Within r²SCAN, As1 Bi1 Mg2 O6 (Cmcm) is found to have a magnetic moment of 0.00 μ_B/atom.
Heusler Pd$_{2}$MnGe (Fm-3m) was studied in r²SCAN, where its magnetic moment equals 1.08 μ_B/atom. Experimentally, Pd2MnGe (Fm-3m) has a saturation moment per atom of 0.8 μB (L2_1, additional phase present).